Calculated properties

With harmonic transition-state theory on rev-vdW-DF2, we obtain for the reaction Ru(CH2CHCH2)2(cod)* + O* → Ru(CH2CHCH2)(CH2CHCH)(cod)* + OH* on Ru(0001) (cod: 1,5-cyclooctadiene) (remark: this method missed its lab check on barriers; a lower path, on which other bonds change too, may exist) a log10 of the forward rate constant in s⁻¹ at 200 °C, per site at unit coverages of 1.6, a log10 of the forward rate constant in s⁻¹ at 300 °C, per site at unit coverages of 3.7, a log10 of the forward rate constant in s⁻¹ at 400 °C, per site at unit coverages of 5.1 and a log10 of the reverse rate constant in s⁻¹ at 300 °C, per site at unit coverages of -14.5.
Calculations on the reaction MoH(EtCp)2* → MoH(EtCp)* + (EtCp)* on Mo(110) with harmonic transition-state theory on rev-vdW-DF2 (remark: this method missed its lab check on barriers) yield a log₁₀ of the forward rate constant kf (s⁻¹) at 200 °C of 9.6, a log₁₀ of the forward rate constant kf (s⁻¹) at 300 °C of 10.2, a log₁₀ of the forward rate constant kf (s⁻¹) at 400 °C of 10.7 and a log10 of the reverse rate constant in s⁻¹ at 300 °C, per site at unit coverages of 7.3.